Computed values

[r2SCAN+rVV10] MnGaF5 (C2/c, No. 15): compression modulus = 84 GPa